Simulation summary

According to r²SCAN, the C–Sr complex (C_O–Sr_Zr) in monoclinic zirconium dioxide (O site (4 × Zr, 2.15–2.27 Å), q = -2) has a Bader charge of O (one atom 3.0 Å from the defect's centre) of -1.29 e, a Bader charge of O (one atom 3.1 Å from the defect's centre, the lower in value of 2 sorts there) of -1.36 e, a Bader charge of O (one atom 3.1 Å from the defect's centre, the higher in value of 2 sorts there) of -1.30 e, a Bader charge of O (mean over 2 atoms 3.3 Å from the defect's centre, the lower in value of 2 sorts there) of -1.34 e, a Bader charge of O (one atom 3.3 Å from the defect's centre, the higher in value of 2 sorts there) of -1.28 e and a Bader charge of O (one atom 3.5 Å from the defect's centre) of -1.34 e.
At the r²SCAN level, cubic hafnium carbide (111) in Fm3̄m, cubic (16.1 Å slab with stepped termination, surface cell a = 6.56 Å, b = 6.56 Å, γ = 60°, one of its two surfaces, outermost C site) (remark: r2SCAN probably overstates the clean faces' magnetism; may depend on the slab's thickness) shows a Bader charge (the lower of its 2 distinct values) of -1.64 e, a Bader charge (the higher of its 2 distinct values) of -1.12 e, a shortest C-Hf distance of 2.125 Å, an atomic magnetic moment (the lower of its 2 distinct values) of 0.03 μB, an atomic magnetic moment (the higher of its 2 distinct values) of 0.09 μB and a shortest C-C distance of 1.304 Å.
According to r2SCAN on HSE06 geometries, C on N's site next to C on N's site in wurtzite AlN in P63mc (charge +3, spin 1/2, about Cs symmetry, nucleus: Al with 4 N at 1.87 to 1.91 Å, 3.8 Å from the atom with the most spin, mean of 2 alike) (remark: the isotropic part lacks core polarization) has an isotropic ²⁷Al hyperfine coupling a of 5.22 MHz and an axial ²⁷Al hyperfine coupling b (A∥ = a + 2b) of 0.43 MHz.
According to r²SCAN, interstitial H in non-crystalline In-Ge oxide of metal ratio In:Ge = 5:1 (-1 charge state, H–In bond length 1.77 Å, shortest H···O distance 2.40 Å) (remark: a learned potential made the glass; this method's wavenumbers just missed their lab check) has a highest harmonic wavenumber of H of 1637 cm-1 and a Bader charge of H of -0.42 e.
According to r2SCAN+rVV10//rev-vdW-DF2, Ru(hfac)2(CO)2 adsorbed on Ru(0001) precovered with 5.0 H per nm² (1.59 nm² cell, hfac: hexafluoroacetylacetonate) (remark: the same calculation in rev-vdW-DF2 missed its lab check on clean surfaces; the search may have missed a lower arrangement of the layer) has an adsorption energy (negative if bound) of -4.16 eV and a change in adsorption energy from the clean surface (positive if weaker) of 0.29 eV.
At the r²SCAN level, S on the C site in 4H-silicon carbide in P6₃mc, hexagonal (4H polytype, charge 0, Cs symmetry, atom: the defect's S, with 4 Si as neighbours) shows a single-atom (Einstein) wavenumber (stiffest axis, with all other atoms held) of 416 cm-1, a single-atom (Einstein) wavenumber (middle axis, with all other atoms held) of 413 cm-1 and a single-atom (Einstein) wavenumber (softest axis, with all other atoms held) of 334 cm-1.
According to r2SCAN+rVV10, layered hexagonal phase of BeO with a zinc cation fraction of 50%, constrained to stay flat (σ = 0, single SQS configuration, Be₂₄Zn₂₄O₄₈) has a mean Bader charge of Be of 1.76 e, a mean Bader charge of Zn of 1.31 e and a mean Bader charge of O of -1.53 e.
According to HSE, an O vacancy with added NH near the interface of amorphous Al2O3 on ZnO(11-20) (0.5 Å into the amorphous Al2O3 from interface 1) (remark: one site in one model; the passivant doesn't stay bonded at the defect; this method missed its lab check) has an isotropic N-14 hyperfine coupling of the atom with the most spin (charge state +1) of 25.6 MHz.
According to r2SCAN+rVV10//rev-vdW-DF2, SiH₂N(CH₃)₂_ad → N(CH₃)₂_ad + SiH₂_ad on NiSi(010) (Ni/Si-term., b < a < c) (remark: not checked against measurements) has a reaction energy (each species adsorbed separately) of -0.22 eV.
At the r2SCAN+rVV10 on rescaled rev-vdW-DF2 geometries level, F penetration into Mo(100) (from the most stable adsorbed state of F to its most stable absorbed state at depth ≤ 2.15 Å, at 1.3 atoms/nm²) (remark: not checked against measurements) shows an overall barrier (without zero-point energy) of 5.75 eV.
At the ωB97M-V/SMD//B3LYP-D4 level, the first intermediate in the aqueous cleavage of the Ge-Ge bond of GeH(GeH3)(OH)-GeH3 (a cluster model of germanium) by NH2O⁻ (3 further explicit waters, etchant at 1 mol/L, associative path; at this point: adduct) shows a Ge-Ge Wiberg bond order (bond to the leaving group) of 0.95, an intrinsic atomic orbital charge on the central Ge of 0.59 e and an intrinsic atomic orbital charge on the leaving Ge of 0.22 e.
At the ωB97M-V//r2SCAN+rVV10 level, SiH₃(NiPr₂) adsorbate on a clean Cu₂O(111) substrate (coverage 0.81 per nm², reacted: split into SiC6H16N (on Cu and O) and H (on Cu), 1 Si-H bond opened) (remark: not checked against measurements; other products may be lower) shows a reactive adsorption energy from the gas (negative if exothermic) of -2.88 eV.
At the HSE06 on r2SCAN geometries level, an O atom (bonded to 4 Zn; 3.70 Å from the defect) at an O vacancy (charge 0; the missing O was bonded to 1 In and 3 Zn; nearest metals Zn at 1.5 Å, Zn at 2.0 Å, Zn at 2.4 Å, In at 2.5 Å and Zn at 3.1 Å) in a-InZnO (In:Zn = 1:5) (remark: such values missed their lab check; a learned potential made the glass) shows a quadrupole coupling C_Q of ¹⁷O of -2.59 MHz.
According to LAK on r2SCAN geometries, an In atom (bonded to 5 O at 2.08 to 2.38 Å) in a-InGaO (In:Ga = 2:1) (pristine structure from quench run 5) (remark: such values missed their lab check, which had only other elements; a learned potential made the glass) has a quadrupole coupling C_Q of ¹¹⁵In of 234 MHz.
At the HSE level, the Ca–F complex (Ca_Hf–F_O) in monoclinic hafnia (charge 0, spin 1/2, on the O site with 3 Hf at a mean 2.08 Å, about C1 symmetry, nucleus: Hf with 7 O at 1.98 to 2.30 Å, 2.12 Å from the atom with the most spin) (remark: this charge is never the stable one; the isotropic part lacks core polarization) shows an isotropic ¹⁷⁷Hf hyperfine coupling a of -23.6 MHz and an axial ¹⁷⁷Hf hyperfine coupling b (A∥ = a + 2b) of 1.78 MHz.
At the HSE06 at r2SCAN's lattice level, a P antisite on the Ga site in gallium phosphide (defect charge +1, local symmetry Td) (remark: the cell may be too small) shows a mean distance from P to 4 P neighbours (for the defect's P, 64-site cell, one k-point) of 2.311 Å.